DFT (PBE) gives a 2D slab of Hf2TaSe6 a work function φ of 4.9 eV.

MS2 predicts that a 2D slab of WNBr (remark: doubtful) has a work function φ of 5.2 eV.

RPBE predicts that a 2D slab of ordered W0.25Mo0.75Se0.25Te1.75 (remark: doubtful) has a work function φ of 4.4 eV.

DFT (PBEsol) predicts that a 2D slab of ordered ReS1.5Se0.5 (remark: doubtful) has a work function φ of 4.3 eV.